Task: estimate the TASK result for interstitial O near the interface of amorphous SiO2 on amorphous InGaZnO4 (4.7 Å into the amorphous InGaZnO4 from interface 1, bonded to 1 In + 1 O + 1 Zn at charge +2, bonded to 1 Ga + 1 In + 1 Zn at charge -2) (remark: one site in one model; the glass itself may hold the carrier; not converged with the cell's size; its depth differs with its charge; the same calculation in HSE06 missed its lab check).
Answer: thermodynamic charge-state transition energy (+1/0) measured from the valence band top of amorphous InGaZnO<sub>4</sub> 0.34 eV